{"formula": "FK5La4O16Si4", "sg": "I-4, #82", "xc": "DFT (r2SCAN)", "pressure derivative of the highest mode frequency [cm-1/GPa]": 7.0, "−d ln ω_max/d ln V": 0.68, "lowest Grüneisen parameter among modes from 50 cm-1 upward": -3.5, "B [GPa]": 92}
{"formula": "BaSe2", "sg": "C2/c, #15", "xc": "r2SCAN+rVV10", "pressure derivative of the highest mode frequency [cm-1/GPa]": -1.8, "−d ln ω_max/d ln V": -0.26, "lowest Grüneisen parameter among modes from 50 cm-1 upward": -0.26, "B [GPa]": 34}
{"formula": "scheelite-type CaMoO4", "experiment": "bulk modulus 81.5 GPa (scheelite, 298 K, isothermal, K' fixed at 4, high-pressure X-ray diffraction)", "xc": "DFT (r2SCAN)", "pressure derivative of the highest mode frequency [cm-1/GPa]": 2.9, "−d ln ω_max/d ln V": 0.27, "lowest Grüneisen parameter among modes from 50 cm-1 upward": -0.01, "B [GPa]": 84}
{"formula": "Ga2Al2GeO8", "sg": "C2/m", "xc": "DFT (r2SCAN)", "pressure derivative of the highest mode frequency [cm-1/GPa]": 5.0, "−d ln ω_max/d ln V": 1.02, "lowest Grüneisen parameter among modes from 50 cm-1 upward": -0.39, "B [GPa]": 172}
{"formula": "tetragonal zircon BiO4V", "sg": "I4_1/amd, #141", "experiment": "BiO4V (C2/c): bulk modulus 150 GPa", "xc": "DFT (r2SCAN)", "pressure derivative of the highest mode frequency [cm-1/GPa]": 5.5, "−d ln ω_max/d ln V": 0.76, "lowest Grüneisen parameter among modes from 50 cm-1 upward": -13.3, "B [GPa]": 121}
{"formula": "HfS", "sg": "I4_1md, #109", "xc": "DFT (r2SCAN)", "pressure derivative of the highest mode frequency [cm-1/GPa]": 3.1, "−d ln ω_max/d ln V": 1.37, "lowest Grüneisen parameter among modes from 50 cm-1 upward": 1.37, "B [GPa]": 161}
{"formula": "Al9CaNi", "sg": "P6_3/mmc, #194", "xc": "DFT (r2SCAN)", "pressure derivative of the highest mode frequency [cm-1/GPa]": 5.6, "−d ln ω_max/d ln V": 1.23, "lowest Grüneisen parameter among modes from 50 cm-1 upward": 0.73, "B [GPa]": 79}
{"formula": "Gd3Sb5O12", "sg": "I-43m", "xc": "DFT (r2SCAN)", "pressure derivative of the highest mode frequency [cm-1/GPa]": 4.2, "−d ln ω_max/d ln V": 0.42, "lowest Grüneisen parameter among modes from 50 cm-1 upward": 0.15, "B [GPa]": 68}
{"formula": "Cs2LiVO4", "sg": "Cmc21", "xc": "DFT (r2SCAN)", "pressure derivative of the highest mode frequency [cm-1/GPa]": 6.2, "−d ln ω_max/d ln V": 0.23, "lowest Grüneisen parameter among modes from 50 cm-1 upward": -0.03, "B [GPa]": 32}
{"formula": "MgPrPt", "sg": "P-62m, #189", "xc": "DFT (r2SCAN)", "pressure derivative of the highest mode frequency [cm-1/GPa]": 5.0, "−d ln ω_max/d ln V": 1.46, "lowest Grüneisen parameter among modes from 50 cm-1 upward": 1.31, "B [GPa]": 81}
{"formula": "Al2IrO6", "sg": "P4_2/mnm, #136", "xc": "DFT (r2SCAN)", "pressure derivative of the highest mode frequency [cm-1/GPa]": 5.0, "−d ln ω_max/d ln V": 1.49, "lowest Grüneisen parameter among modes from 50 cm-1 upward": -3.5, "B [GPa]": 244}
{"formula": "Zn2GaPN4", "sg": "I-4", "xc": "DFT (r2SCAN)", "pressure derivative of the highest mode frequency [cm-1/GPa]": 4.8, "−d ln ω_max/d ln V": 1.09, "lowest Grüneisen parameter among modes from 50 cm-1 upward": 0.54, "B [GPa]": 200}